Simulation summary

1. Pd2AuIn in P4/mmm: DFT-r2SCAN lowest optical-branch frequency at the BZ center (negative for an imaginary mode) 95.82 1/cm
2. La₂ScInO₆ (lanthanum scandium indium oxide) in R3̄, rhombohedral: SevenNet-0+D3(BJ) (machine-learned potential) lowest optical-branch frequency at the BZ center (negative for an imaginary mode) -77.80 1/cm